DFT results

Q: What does r2SCAN+rVV10 give for the cementite-type Cr3C(010)/α-V3S(101) interface?
A: The interfacial work of separation is 5.26 J m-2, the shortest distance across the interface is 2.26 angstrom and the Φ(Cr3C) − Φ(V3S) is 0.187 eV.